* AuK$_{2}$IBr$_{4}$ in No. 12: r²SCAN+rVV10 calculated band gap 0.75 eV
* CuPt$_{2}$Y in No. 123, $\mathrm{Fe_{Pt}}$ defect, site fraction 1/16: r2SCAN lattice constant a 4.111 Å, lattice constant c 3.945 Å, mean distance from the doped site to its 12 nearest neighbours 2.853 Å, change in volume per atom -0.123 %
* Bi$_{2}$Sb$_{4}$Te$_{9}$ in No. 156, $\mathrm{Pb_{Sb}}$ defect (site 2 of 4), site fraction 1/12: r2SCAN (remark: doubtful: it includes the strain energy of another functional's geometry) substitution energy -0.36 eV
* WRh8 in I4/mmm: r²SCAN-L density of states within about 0.4 eV of the Fermi level 1.026 states/eV per atom
* Zn3SSeTe in Imm2, (100) surface, 8.1 Å film: rVV10 (remark: doubtful: it includes the strain energy of another functional's geometry) surface energy 0.45 J/m2
* NbTaZr$_{4}$Si$_{4}$ in No. 83: HSE06 density of states within about 0.4 eV of the Fermi level 0.347 states/eV per atom
* Al$_{2}$Cu$_{4}$NiTi in No. 47, $\mathrm{Ge_{Al}}$ defect (next to 2 Al, 8 Cu and 2 Ti), 25% Ge doping, +1% biaxial strain in the (010) plane ({100} in the parent tetragonal cell): LDA density of states within about 0.4 eV of the Fermi level 0.561 states/eV per atom
* Sn$_{2}$Hf$_{2}$S$_{7}$Se in No. 6: r2SCAN calculated widest gap near the Fermi level 0.396 eV, calculated gap between filled and empty levels 0.396 eV
* KLiCu2Br4 in I222, (001) surface, 12.5 Å film: HSE12s electron affinity 2.70 eV
* Ni$_{2}$CoFe in No. 164, (11$\bar{2}$0) surface plane, 4.9 Å thick film: optB88-vdW work function 4.24 eV
* yttrium nickelate (YNiO$_{3}$) in No. 62, $\mathrm{Cr_{Y}}$ defect, site fraction 1/8: r²SCAN+rVV10 (remark: doubtful: the cells may differ in a second way, such as a distortion that only some of them made, so their differences needn't come from the stated change) density of states within about 0.4 eV of the Fermi level 0.132 states/eV per atom, spin polarisation near the Fermi level 97.86 %
* TiMoCo6 in Pmm2, neutral Co-on-Ti antisite, 32-atom cell: r2SCAN (remark: doubtful) density of states within about 0.4 eV of the Fermi level 0.866 states/eV per atom, spin polarisation near the Fermi level -41.11 %, net spin moment of the cell 32.5 μB, largest spin moment on one atom 2.069 μB
* Pt3Ge2 in Cmcm: PBEsol density of states within about 0.4 eV of the Fermi level 0.395 states/eV per atom
* zinc-blende ZnS, $\mathrm{Co_{Zn}}$ defect, dopant: Co, 6.25%: r²SCAN+rVV10 net spin moment of the cell 3 μB, largest spin moment on one atom 2.403 μB
* Ga$_{3}$N$_{2}$P in No. 156, (11$\bar{2}$0) surface plane, 5.1 Å thick film: r2SCAN mean distance to the nearest neighbour 1.964 Å, distance between the film's outermost nuclei 4.421 Å, shortest distance between two atoms 1.852 Å
* AlTa$_{4}$Ge in No. 124, $\mathrm{Nb_{Ta}}$ defect, site fraction 1/16: LDA density of states within about 0.4 eV of the Fermi level 0.630 states/eV per atom
* Ga$_{2}$TaTi$_{3}$C$_{2}$ in No. 156, $\mathrm{N_{C}}$ defect (next to 6 Ti), site fraction 1/8: vdW-DF3-opt2 density of states within about 0.4 eV of the Fermi level 0.344 states/eV per atom
* Rh$_{2}$YB$_{2}$C in No. 139, (100) surface plane, 3.7 Å thick film: HISS+SOC (remark: doubtful: it includes the strain energy of another functional's geometry) surface energy 1.99 J/m2
* V2Se3SN6Cl4 in P1: rev-vdW-DF2 (remark: doubtful) electron effective mass 3.77 m_e
* Ge$_{2}$Si$_{3}$ in No. 80: r2SCAN lattice constant a 8.739 Å, lattice constant c 5.528 Å
* Ga$_{3}$In$_{3}$P$_{4}$As$_{2}$ in No. 25, neutral $\mathrm{V_{In}}$ defect (next to 4 P), 24-atom supercell, referenced to the pure elements: r²SCAN+D3(BJ) formation energy 4.66 eV
* Si$_{6}$CGe$_{5}$ in No. 5: vdW-DF2 calculated widest gap near the Fermi level 0.470 eV, calculated gap between filled and empty levels 0.470 eV
* SnPt$_{2}$Y, thin film exposing the (10$\bar{1}$0) face, t ≈ 12 Å, outermost Pt atoms replaced with Ni: PBEsol density of states within about 0.2 eV of the Fermi level 0.537 states/eV per atom
* YRh2Zn4 in P42/mnm, (100) surface, 14.7 Å film: PBEsol density of states within about 0.2 eV of the Fermi level 0.383 states/eV per atom
* MgSnZn2O4 in Cm, (010) surface, 8.4 Å film: LDA (remark: doubtful: the cells may differ in a second way, such as a distortion that only some of them made, so their differences needn't come from the stated change) ionization potential 4.50 eV
* O1-nickel dioxide, $\mathrm{Sc_{Ni}}$ defect, site fraction 1/9: r²SCAN+rVV10 net spin moment of the cell 1 μB, largest spin moment on one atom 0.112 μB
* ScKSe$_{2}$ in No. 160, (11$\bar{2}$0) surface plane, 17.7 Å thick film: mBEEF ionization potential 4.72 eV
* PdCa$_{3}$Ba in No. 194: PBEsol formation energy -0.27 eV/atom
* SrLaNiO4 in Cmcm, Zr substituting for La, 1 in 4: PBEsol+DMFT largest lasting moment of a d shell in the paramagnet 1.654 μB, largest instantaneous moment of a d shell 1.772 μB
* Hf$_{5}$S$_{7}$Se$_{3}$, $\mathrm{As_{S}}$ defect (site 6 of 7) in a sheet, site fraction 1/14: HSE06 (remark: doubtful) net spin moment of the cell 0.000 μB, largest spin moment on one atom 0.000 μB
* Ba2Au7Bi in P-4m2, Cd substituting for Bi, 1 in 4: SevenNet-0 (machine-learned potential) substitution energy -0.22 eV
* ZnCdMg$_{4}$Se$_{6}$ in No. 10, neutral $\mathrm{V_{Se}}$ defect (site 4 of 4), 24-atom supercell, referenced to the pure elements: HSE06 (remark: doubtful: it includes the strain energy of another functional's geometry) formation energy 4.18 eV